## BaIrGe (P213), (001) surface, 6.7 Å film
vdW-DF2 results
calculated band gap: 0.00 eV

## orthorhombic AuNi2Pt2Sc (Imm2, orthorhombic)
MACE-MPA-0 (machine-learned potential) results
volume: 15.4 Å³/atom

## tetragonal AgAuScY (P4mm, tetragonal)
r2SCAN+SOC results
formation energy: -0.63 eV/atom

## trigonal Ag2Pt4S3Se3 (P3m1, trigonal)
HSE06 results
mean electron effective mass: 0.24 m_e

## Pt6Ge3Si (C2/m), neutral Pt-on-Ge antisite (8-fold site), 30-atom cell
PBEsol results
density of states within about 0.4 eV of the Fermi level: 0.340 states/eV per atom

## monoclinic Ca4Ir4La3YZn4 (C2, monoclinic)
SevenNet-l3i5 (machine-learned potential) results
bulk modulus: 60 GPa

## tetragonal Ca2Ga3SiZn4 (P-4m2, tetragonal), Zn-site In (InZn) (site 3 of 3), on 1 of 12 sublattice sites
r2SCAN+SOC results
density of states within about 0.4 eV of the Fermi level: 0.286 states/eV per atom

## YZr5Zn6 (Immm), (001) surface, 7.1 Å film
HISS results
remark: doubtful: it includes the strain energy of another functional's geometry
surface energy: 1.92 J/m2